First-principles data

crystal, space group, system, method, result
chalcopyrite MgSnAs2 (001) surface, I-42d, "top layer a half-occupied layer of As, then MgSn", r²SCAN+rVV10, position of filled surface states above the valence band edge 0.23 eV; half the trace of the surface stress tensor (tensile positive) 0.9 N/m
tetragonal yttrium oxyfluoride (001) surface, -, "top layer F, then Y", DFT-r2SCAN, position of filled surface states above the valence band edge 0.20 eV; half the trace of the surface stress tensor (tensile positive) -3.4 N/m
lanthanum hafnate pyrochlore (110) surface, -, "top layer a half-occupied layer of LaHf, then 2 O", DFT-r2SCAN, position of filled surface states above the valence band edge 0.36 eV; onset of empty surface states below the bulk CB edge 2.68 eV; half the trace of the surface stress tensor (tensile positive) -1.3 N/m
Na6(PO4)2·H2O, C2/c, "(101) surface, ending in NaO over Na", DFT-r2SCAN, position of filled surface states above the valence band edge 0.64 eV; onset of empty surface states below the bulk CB edge 0.38 eV; half the trace of the surface stress tensor (tensile positive) 0.6 N/m
calcite-type InBO3, R-3c, "(10-17) surface, ending in half a plane of InO2 over BO", DFT-r2SCAN, position of filled surface states above the valence band edge 0.84 eV; onset of empty surface states below the bulk CB edge 0.28 eV; half the trace of the surface stress tensor (tensile positive) -0.1 N/m
barium magnesium fluoride (BaMgF4), Cmc2_1, "(010) surface, top layer F, then F and Ba", DFT-r2SCAN, position of filled surface states above the valence band edge 0.32 eV; half the trace of the surface stress tensor (tensile positive) 0.5 N/m
Zn2FeAl3O8 (01-12) surface, R-3m, "top layer a half-occupied layer of Al2O4, then Zn", r²SCAN+U, position of filled surface states above the valence band edge 0.53 eV; half the trace of the surface stress tensor (tensile positive) 0.9 N/m
NaUP3O11, P21/c, "(100) surface, ending in 2 O over O", DFT-r2SCAN, position of filled surface states above the valence band edge 0.62 eV; onset of empty surface states below the bulk CB edge 0.64 eV; half the trace of the surface stress tensor (tensile positive) -0.4 N/m
LuTa3O9, P21/m, "(10-2) surface, ending in 2 O over 2 O and O", DFT-r2SCAN, position of filled surface states above the valence band edge 0.79 eV; half the trace of the surface stress tensor (tensile positive) 0.9 N/m
lithium dihydrogen phosphite (LiH2PO3), Pna2_1, "(100) surface, top layer O, then Li", DFT-r2SCAN, position of filled surface states above the valence band edge 0.15 eV; half the trace of the surface stress tensor (tensile positive) -0.1 N/m
scheelite-type LiBiF4 (001) surface, -, "top layer 2 F, then LiBi", DFT-r2SCAN, position of filled surface states above the valence band edge 0.31 eV; half the trace of the surface stress tensor (tensile positive) 0.6 N/m
InGeSbO6 (110) surface, P4_2nm, "top layer 2 O, then O", DFT-r2SCAN, position of filled surface states above the valence band edge 0.63 eV; half the trace of the surface stress tensor (tensile positive) 0.5 N/m